Compound, System, Functional, Mean N–W distance (defect N to 2 W neighbours) [angstrom]
2H-tungsten(IV) selenide, "N atom occupying a Se lattice site paired with a Ta atom occupying a W lattice site, 2H, expt. lattice constants, q = 0, Cs defect symmetry", DFT-PBEsol, 1.989